Simulation summary

Crystal  Space group  Method  Result
Tl3UCl6  P21/c  r²SCAN+U  number of electrons in occupied 3p states per Cl atom 5.4; occupied Cl 3p band center relative to the valence band maximum -4.06 eV
CsHgIn2Br8  #148  r²SCAN+rVV10  number of electrons in occupied 5p states per Cs atom 6.0; occupied Cs 5p band center relative to the valence band maximum -8.24 eV; number of electrons in occupied 5d states per Hg atom 10; occupied Hg 5d band center relative to the valence band maximum -6.00 eV; number of electrons in occupied 5s states per In atom 0.9; occupied In 5s band center relative to the valence band maximum -7.37 eV
Ti5Pd6Zn  #71  DFT (r2SCAN)  number of electrons in occupied 3d states per Ti atom 2.8; occupied Ti 3d band centre relative to E_F -1.95 eV; number of electrons in occupied 4d states per Pd atom 9.2; occupied Pd 4d band centre relative to E_F -3.88 eV; number of electrons in occupied 3d states per Zn atom 10; occupied Zn 3d band centre relative to E_F -7.43 eV
CuSeF  Pmn21  DFT (r2SCAN)  number of electrons in occupied 3d states per Cu atom 9.5; occupied Cu 3d band centre relative to E_F -2.08 eV; number of electrons in occupied 4p states per Se atom 4.1; occupied Se 4p band centre relative to E_F -3.67 eV; number of electrons in occupied 2p states per F atom 5.7; occupied F 2p band centre relative to E_F -5.14 eV
ScInTeO6  #149  DFT (r2SCAN)  number of electrons in occupied 3d states per Sc atom 1.1; occupied Sc 3d band center relative to the valence band maximum -2.69 eV; number of electrons in occupied 5s states per In atom 0.5; occupied In 5s band center relative to the valence band maximum -4.83 eV; number of electrons in occupied 5p states per In atom 0.7; occupied In 5p band center relative to the valence band maximum -3.17 eV
Ag2CrBr6  #2  r²SCAN+U+rVV10  number of electrons in occupied 4d states per Ag atom 9.8; occupied Ag 4d band centre relative to E_F -2.90 eV; number of electrons in occupied 3d states per Cr atom 4.5; occupied Cr 3d band centre relative to E_F -2.87 eV; number of electrons in occupied 4p states per Br atom 5.4; occupied Br 4p band centre relative to E_F -2.64 eV
Ag5Br2F5  P-1  DFT (r2SCAN)  number of electrons in occupied 4d states per Ag atom 9.7; occupied Ag 4d band center relative to the valence band maximum -2.33 eV; number of electrons in occupied 4p states per Br atom 5.4; occupied Br 4p band center relative to the valence band maximum -2.89 eV; number of electrons in occupied 2p states per F atom 5.7; occupied F 2p band center relative to the valence band maximum -3.81 eV
HfAuGa  #187  DFT (r2SCAN)  number of electrons in occupied 4p states per Ga atom 2.6; occupied Ga 4p band centre relative to E_F -3.60 eV
HfZrRh  #129  DFT (r2SCAN)  number of electrons in occupied 5d states per Hf atom 3.0; occupied Hf 5d band centre relative to E_F -1.98 eV; number of electrons in occupied 4d states per Zr atom 3.0; occupied Zr 4d band centre relative to E_F -1.87 eV; number of electrons in occupied 4d states per Rh atom 8.3; occupied Rh 4d band centre relative to E_F -3.10 eV
TlPdNpTe3  #11  r²SCAN+rVV10  number of electrons in occupied 5f states per Np atom 4.1; occupied Np 5f band centre relative to E_F -1.01 eV; number of electrons in occupied 5s states per Te atom 1.7; occupied Te 5s band centre relative to E_F -10.97 eV; number of electrons in occupied 5p states per Te atom 4.2; occupied Te 5p band centre relative to E_F -2.48 eV
MnFe3Cr2(PO4)6  #1  r²SCAN+U  number of electrons in occupied 3p states per P atom 1.0; occupied P 3p band center relative to the valence band maximum -5.98 eV; number of electrons in occupied 2p states per O atom 5.1; occupied O 2p band center relative to the valence band maximum -3.77 eV
GaV4N2S  #187  DFT (r2SCAN)  number of electrons in occupied 2p states per N atom 4.2; occupied N 2p band centre relative to E_F -5.95 eV; number of electrons in occupied 3p states per S atom 4.6; occupied S 3p band centre relative to E_F -5.23 eV
(O2)Zn2F6  #13  r²SCAN+rVV10  number of electrons in occupied 3d states per Zn atom 9.8; occupied Zn 3d band centre relative to E_F -4.12 eV; number of electrons in occupied 2p states per O atom 3.4; occupied O 2p band centre relative to E_F -7.02 eV; number of electrons in occupied 2p states per F atom 5.6; occupied F 2p band centre relative to E_F -2.39 eV
Zr6NiGa2  #189  DFT (r2SCAN)  number of electrons in occupied 4d states per Zr atom 3.0; occupied Zr 4d band centre relative to E_F -1.48 eV; number of electrons in occupied 3d states per Ni atom 8.7; occupied Ni 3d band centre relative to E_F -2.68 eV; number of electrons in occupied 4s states per Ga atom 1.2; occupied Ga 4s band centre relative to E_F -6.37 eV
Ti5Pt6Al  #65  DFT (r2SCAN)  number of electrons in occupied 3d states per Ti atom 2.9; occupied Ti 3d band centre relative to E_F -2.26 eV; number of electrons in occupied 5d states per Pt atom 8.9; occupied Pt 5d band centre relative to E_F -4.27 eV; number of electrons in occupied 3p states per Al atom 2.5; occupied Al 3p band centre relative to E_F -4.16 eV
La3Rh7Ir2  R-3m  DFT (r2SCAN)  number of electrons in occupied 5d states per La atom 2.2; occupied La 5d band centre relative to E_F -2.52 eV; number of electrons in occupied 4f states per La atom 0.2; occupied La 4f band centre relative to E_F -1.68 eV; number of electrons in occupied 4d states per Rh atom 8.2; occupied Rh 4d band centre relative to E_F -2.46 eV
Au8ZnGa2  #2  DFT (r2SCAN)  number of electrons in occupied 5d states per Au atom 9.7; occupied Au 5d band centre relative to E_F -4.75 eV; number of electrons in occupied 3d states per Zn atom 10; occupied Zn 3d band centre relative to E_F -7.72 eV; number of electrons in occupied 4s states per Ga atom 1.4; occupied Ga 4s band centre relative to E_F -7.04 eV
La4Pd3Au  #25  DFT (r2SCAN)  number of electrons in occupied 5d states per Au atom 9.5; occupied Au 5d band centre relative to E_F -5.25 eV
Zr6AgAl  #139  DFT (r2SCAN)  number of electrons in occupied 4d states per Zr atom 3.1; occupied Zr 4d band centre relative to E_F -1.49 eV; number of electrons in occupied 4d states per Ag atom 9.7; occupied Ag 4d band centre relative to E_F -5.38 eV; number of electrons in occupied 3p states per Al atom 2.5; occupied Al 3p band centre relative to E_F -2.35 eV
Hf2ZrIrCu2Al3  Amm2  DFT (r2SCAN)  number of electrons in occupied 5d states per Hf atom 3.0; occupied Hf 5d band centre relative to E_F -2.12 eV; number of electrons in occupied 4d states per Zr atom 3.1; occupied Zr 4d band centre relative to E_F -1.94 eV; number of electrons in occupied 5d states per Ir atom 8.1; occupied Ir 5d band centre relative to E_F -3.30 eV
CsRbPd2O4  Amm2  DFT (r2SCAN)  number of electrons in occupied 5p states per Cs atom 5.9; occupied Cs 5p band centre relative to E_F -7.68 eV; number of electrons in occupied 4p states per Rb atom 6.0; occupied Rb 4p band centre relative to E_F -10.44 eV; number of electrons in occupied 4d states per Pd atom 8.2; occupied Pd 4d band centre relative to E_F -2.86 eV
BaCaBiAmO6  #2  DFT (r2SCAN)  number of electrons in occupied 6d states per Am atom 1.6; occupied Am 6d band center relative to the valence band maximum -3.48 eV; number of electrons in occupied 5f states per Am atom 5.9; occupied Am 5f band center relative to the valence band maximum -1.29 eV; number of electrons in occupied 2p states per O atom 4.9; occupied O 2p band center relative to the valence band maximum -2.59 eV
Ba2CuPaS5  Cmc21  r²SCAN+rVV10  number of electrons in occupied 5p states per Ba atom 6.0; occupied Ba 5p band center relative to the valence band maximum -12.65 eV; number of electrons in occupied 3d states per Cu atom 9.7; occupied Cu 3d band center relative to the valence band maximum -1.96 eV; number of electrons in occupied 6d states per Pa atom 2.8; number of electrons in occupied 5f states per Pa atom 1.7
CrMn2Ir  #123  DFT (r2SCAN)  number of electrons in occupied 3d states per Cr atom 5.0; occupied Cr 3d band centre relative to E_F -2.66 eV; number of electrons in occupied 3d states per Mn atom 5.5; occupied Mn 3d band centre relative to E_F -3.16 eV; number of electrons in occupied 5d states per Ir atom 8.2; occupied Ir 5d band centre relative to E_F -3.18 eV
PaON  #62  DFT (r2SCAN)  number of electrons in occupied 2p states per N atom 3.7; occupied N 2p band center relative to the valence band maximum -1.70 eV
KGeVTe3  #11  r²SCAN+rVV10  number of electrons in occupied 3p states per K atom 6.0; occupied K 3p band center relative to the valence band maximum -14.86 eV; number of electrons in occupied 4s states per Ge atom 1.6; occupied Ge 4s band center relative to the valence band maximum -7.98 eV; number of electrons in occupied 4p states per Ge atom 2.4; number of electrons in occupied 3d states per V atom 3.8
Rb2PoCl6  Fm-3m  r²SCAN+rVV10  number of electrons in occupied 4p states per Rb atom 6.0; occupied Rb 4p band center relative to the valence band maximum -9.10 eV; number of electrons in occupied 6p states per Po atom 2.5; number of electrons in occupied 3p states per Cl atom 5.5; occupied Cl 3p band center relative to the valence band maximum -1.63 eV
BaLaSn  #139  DFT (r2SCAN)  number of electrons in occupied 5p states per Ba atom 6.0; occupied Ba 5p band centre relative to E_F -14.10 eV; number of electrons in occupied 5d states per La atom 2.2; occupied La 5d band centre relative to E_F -1.17 eV; number of electrons in occupied 4f states per La atom 0.1; occupied La 4f band centre relative to E_F -0.70 eV
Ca3Mg4Zn4  Immm  DFT (r2SCAN)  number of electrons in occupied 3d states per Zn atom 10; occupied Zn 3d band centre relative to E_F -7.37 eV
Ba2CePaO6  #225  DFT (r2SCAN)  number of electrons in occupied 5p states per Ba atom 5.9; occupied Ba 5p band center relative to the valence band maximum -15.70 eV; number of electrons in occupied 5d states per Ce atom 1.3; occupied Ce 5d band center relative to the valence band maximum -6.08 eV; number of electrons in occupied 4f states per Ce atom 1.3; occupied Ce 4f band center relative to the valence band maximum -0.83 eV
Ca2Rh4ZnSn3  P-4m2  DFT (r2SCAN)  number of electrons in occupied 4d states per Rh atom 8.6; occupied Rh 4d band centre relative to E_F -2.36 eV; number of electrons in occupied 3d states per Zn atom 10; occupied Zn 3d band centre relative to E_F -7.17 eV; number of electrons in occupied 5s states per Sn atom 1.5; occupied Sn 5s band centre relative to E_F -8.00 eV
AgZn4Al  #15  DFT (r2SCAN)  number of electrons in occupied 4d states per Ag atom 9.8; occupied Ag 4d band centre relative to E_F -5.81 eV; number of electrons in occupied 3d states per Zn atom 10; occupied Zn 3d band centre relative to E_F -7.91 eV; number of electrons in occupied 3p states per Al atom 3.3; occupied Al 3p band centre relative to E_F -3.90 eV